Computed values

r2SCAN on HSE06 geometries run on 3C-SiC (space group F-43m), C on Si's site next to interstitial H, 3C polytype, charge 0, spin 1/2, about C3v symmetry, nucleus: Si with 4 C at 1.87 to 1.95 Å, 3.06 Å from the atom with the most spin, mean of 6 alike finished: integrated spin magnetization in the atom's Voronoi volume = 0.017 electrons
HSE06 run on monoclinic HfO2, Be on the Hf site, charge -1, spin 1/2, about C1 symmetry, nucleus: Hf with 7 O at 2.02 to 2.25 Å, 4.23 Å from the atom with the most spin (remark: this charge is never the stable one) finished: integrated spin magnetization in the atom's Voronoi volume = 0.009 electrons, net s-electron spin within the atom's projector augmented-wave sphere = 0.001 electrons, PAW-sphere p spin population of the atom = 0.003 electrons, Nd↑ − Nd↓ in the atom's PAW sphere = 0.005 electrons
DD-PBE0 on HSE06 geometries run on Si, Sn–Co complex (Sn_Si–Co_i), charge +1, spin 1, about C2v symmetry, nucleus: Si with 4 Si at 2.35 to 2.39 Å and 1 Co at 2.76 Å, 2.76 Å from the atom with the most spin, mean of 4 alike finished: integrated spin magnetization in the atom's Voronoi volume = 0.003 electrons
HSE06 run on ZrHfO4 (space group Pc), La–Y complex (La_Zr–Y_Hf), polar orthorhombic phase, Hf and Zr in alternate (001) planes, charge -1, spin 1/2, about C1 symmetry, nucleus: Zr with 7 O at 2.03 to 2.31 Å, 2.13 Å from the atom with the most spin (remark: this charge is never the stable one) finished: integrated spin magnetization in the atom's Voronoi volume = -0.013 electrons, net s-electron spin within the atom's projector augmented-wave sphere = -0.003 electrons, Nd↑ − Nd↓ in the atom's PAW sphere = -0.010 electrons